According to r2SCAN + spin-orbit coupling, Ca3Se2O6Cl2 [C2, monoclinic] has a magnitude of the valence-band spin splitting of 0.00 meV and a SOC-induced conduction-band spin splitting of 3 meV. At the r2SCAN + spin-orbit coupling level, RaK4H6 [Cmcm, orthorhombic] shows a magnitude of the valence-band spin splitting of 0.00 meV, a coefficient α of the SOC-induced valence-band spin splitting of 0.00 eV Å, a SOC-induced conduction-band spin splitting of 0.00 meV and a conduction-band spin-splitting constant α of 0.00 eV Å. According to r2SCAN + spin-orbit coupling, HgP2 [P63/mmc] has a magnitude of the valence-band spin splitting of 0.00 meV, a coefficient α of the SOC-induced valence-band spin splitting of 0.00 eV Å, a SOC-induced conduction-band spin splitting of 0.00 meV and a conduction-band spin-splitting constant α of 0.00 eV Å. According to r2SCAN + spin-orbit coupling, Al3BC [P63/mmc] has a magnitude of the valence-band spin splitting of 0.00 meV, a coefficient α of the SOC-induced valence-band spin splitting of 0.00 eV Å, a SOC-induced conduction-band spin splitting of 0.00 meV and a conduction-band spin-splitting constant α of 0.00 eV Å. At the r2SCAN + spin-orbit coupling level, C15H8F3NO2 [Cc, monoclinic] shows a magnitude of the valence-band spin splitting of 0.00 meV and a SOC-induced conduction-band spin splitting of 0.00 meV. According to r2SCAN + spin-orbit coupling, KAuN12 [C2/c, monoclinic] has a magnitude of the valence-band spin splitting of 0.00 meV, a coefficient α of the SOC-induced valence-band spin splitting of 0.00 eV Å, a SOC-induced conduction-band spin splitting of 0.00 meV and a conduction-band spin-splitting constant α of 0.00 eV Å. According to r2SCAN + spin-orbit coupling, Cr2ZnO7 [P21, monoclinic] has a magnitude of the valence-band spin splitting of 5 meV and a SOC-induced conduction-band spin splitting of 0.00 meV. According to r2SCAN + spin-orbit coupling, alpha-BiB3O6 [C2, monoclinic] has a magnitude of the valence-band spin splitting of 44 meV, a coefficient α of the SOC-induced valence-band spin splitting of 0.37 eV Å, a SOC-induced conduction-band spin splitting of 170 meV and a conduction-band spin-splitting constant α of 0.69 eV Å. According to r2SCAN + spin-orbit coupling, Rb2C2O4 [P21/c, monoclinic] has a magnitude of the valence-band spin splitting of 0.00 meV, a coefficient α of the SOC-induced valence-band spin splitting of 0.00 eV Å, a SOC-induced conduction-band spin splitting of 0.00 meV and a conduction-band spin-splitting constant α of 0.00 eV Å. At the r2SCAN + spin-orbit coupling level, sarabauite (CaSb10O10S6) shows a magnitude of the valence-band spin splitting of 0.00 meV, a coefficient α of the SOC-induced valence-band spin splitting of 0.00 eV Å, a SOC-induced conduction-band spin splitting of 0.00 meV and a conduction-band spin-splitting constant α of 0.00 eV Å. According to r2SCAN + spin-orbit coupling, ZnSn3(P2O7)2 [P21/c] has a magnitude of the valence-band spin splitting of 0.00 meV, a coefficient α of the SOC-induced valence-band spin splitting of 0.00 eV Å, a SOC-induced conduction-band spin splitting of 0.00 meV and a conduction-band spin-splitting constant α of 0.00 eV Å. At the r2SCAN + spin-orbit coupling level, C12H13N5O5 [P21, monoclinic] shows a magnitude of the valence-band spin splitting of 0.00 meV and a SOC-induced conduction-band spin splitting of 0.00 meV.